tetragonal AuHfPt₂(110) surface [P4/mmm, tetragonal], 4.9 Å thin film; r2SCAN; surface energy per unit area: 1.36 J/m^2